Computed values

r²SCAN+rVV10 with HSE06 band edges gives a Zn interstitial defect in tungstenite (tungsten disulfide) (space group P6₃/mmc) (remark: a further charge may be stable; a lower state may be missing) a most positive stable charge state of 2 e and a minimum stable charge state of 0.00 e. HSE06 predicts that a Cr interstitial defect in ZB indium arsenide (remark: a lower state may be missing; a further charge may be stable; this method missed its lab check) has a most positive stable charge state of 1 e and a minimum stable charge state of 0.00 e. HSE06 gives a lone Ti adatom on free-standing phosphorene-like (puckered) monolayer SnS (remark: a further charge may be stable) a maximum stable charge state of 2 e and a lowest stable charge state of -1 e. r²SCAN with HSE06 band edges gives a substitutional Ta dopant in silicon-I a most positive stable charge state of 1 e and a minimum stable charge state of -1 e. HSE06 gives O substituting for P in c-boron phosphide (remark: this method missed its lab check) a most positive stable charge state of 1 e and a minimum stable charge state of -1 e. DD-RSH-CAM gives Cr substituting for Al in CuAu-ordered AlAs₂Ga (space group P-4m2) (ordered alloy) (remark: this method missed its lab check) a most positive stable charge state of 1 e and a minimum stable charge state of -1 e. r²SCAN with HSE06 band edges predicts that P substituting for B in c-boron nitride (remark: a further charge may be stable) has a most positive stable charge state of 2 e and a minimum stable charge state of 0.00 e. r²SCAN+rVV10 with HSE06 band edges predicts that a B interstitial defect in hexagonal cadmium sulfide (remark: a lower state may be missing) has a most positive stable charge state of 3 e and a minimum stable charge state of 0.00 e.